Computed values

A neutral P antisite on the Al site (next to 1 P and 3 Sb) in Al2PSb in R3m, No. 160 (periodic cell with 28 atoms) was studied in GGA-PBEsol, where its average displacement of first-nearest-neighbor atoms away from the defect site equals 0.048 Å and its max. displacement of host atoms equals 0.237 Å.
A neutral Ga antisite on the As site (next to 1 Al and 3 Ga) in Ga2AlAs3 in Cm, No. 8 (periodic cell with 30 atoms) was studied in GGA-PBEsol, where its average displacement of first-nearest-neighbor atoms away from the defect site equals -0.006 Å and its max. displacement of host atoms equals 0.048 Å.
Within GGA-PBEsol, a neutral Cu monovacancy in cuprite copper(I) oxide (periodic cell with 24 atoms) is found to have an average displacement of first-nearest-neighbor atoms away from the defect site of -0.204 Å and a max. displacement of host atoms of 0.204 Å.
A neutral Au antisite on the Sn site in AuSn in Cmcm, No. 63 (-1.5% biaxial strain in the (11-20) plane, 32-atom supercell) was studied in GGA-PBEsol, where its average displacement of first-nearest-neighbor atoms away from the defect site equals -0.016 Å and its max. displacement of host atoms equals 0.042 Å.
Within GGA-PBEsol, a neutral Si monovacancy (site 6 of 7) in Ge5Si7 in Cm, No. 8 (periodic cell with 36 atoms) is found to have an average displacement of first-nearest-neighbor atoms away from the defect site of -0.254 Å and a max. displacement of host atoms of 0.388 Å.
Within GGA-PBE, a neutral As-on-Mn antisite in SrMn2As2 in P-3m1 (under -1.6% of biaxial strain in the (0001) plane (on the ordered crystal's own axes), 30-atom cell) is found to have an average displacement of first-nearest-neighbor atoms away from the defect site of 0.082 Å and a max. displacement of host atoms of 0.441 Å.
Within PBE+D3(BJ), a neutral S vacancy (site 4 of 4) in WSSe in Pm (24-atom cell) is found to have an average displacement of first-nearest-neighbor atoms away from the defect site of -0.050 Å and a max. displacement of host atoms of 0.079 Å.
Within GGA-PBEsol, a neutral Si vacancy (site 2 of 2) in GeSi2N4 in Cc (28-atom cell) is found to have an average displacement of first-nearest-neighbor atoms away from the defect site of 0.168 Å and a max. displacement of host atoms of 0.265 Å.